formula  symmetry  system  method  remark  highest zone-center phonon [cm-1]
Mg3CdTe4  P-4m2, No. 115  -  LDA  without LO-TO splitting  295
Ca2SCl2  P-3m1, No. 164  -  r2SCAN+D3(BJ)  without LO-TO splitting  297
Mo2Cr3Fe  R-3m, No. 166  +3% uniaxial strain along [11-20], other dimensions held  GGA-PBEsol  without LO-TO splitting  366
Lu2PdAg  P4/mmm, No. 123  on the lattice of Sc2PdAg  MACE-MPA-0 (machine-learned potential)  without LO-TO splitting  120